crystal; case; functional; remark; result
wurtzite GaN; Fe interstitial defect, charge +1, spin 3/2, about C3v symmetry, nucleus: Ga with 4 N at 1.92 to 2.01 Å and 1 Fe at 2.53 Å, 2.53 Å from the atom with the most spin, mean of 3 alike; DFT-HSE06; the sign means little, as η is near 1; "quadrupole coupling eQVzz/h of ⁶⁹Ga -18.4 MHz; field-gradient asymmetry η 0.99"
alpha-quartz SiO2; C replacing O paired with C replacing Si, charge +1, spin 1/2, about C1 symmetry, nucleus: O with 1 C at 1.33 Å and 1 Si at 1.67 Å, 1.33 Å from the atom with the most spin; r2SCAN on HSE06 geometries; in a test radical the isotropic part was over 25% off the all-electron value; "isotropic ¹⁷O hyperfine coupling a -30.9 MHz; axial ¹⁷O hyperfine coupling b (A∥ = a + 2b) -29.0 MHz"